DFT results

According to RPBE, a periodically ordered alloy containing 1 As_Si per 16 Si lattice sites in silicon (space group Fd-3m) (neutral Si15As cell of symmetry F-43m, in shear on (111) along [11-2], other stresses relaxed) (remark: not checked against measurements; earlier instabilities weren't tested) has an ideal shear strength (first maximum of the true stress) of 7.09 GPa, a shear strain (engineering) at peak stress of 35 % and a solute-induced relative change in the ideal shear strength (ISS) of the host of -9.1 %.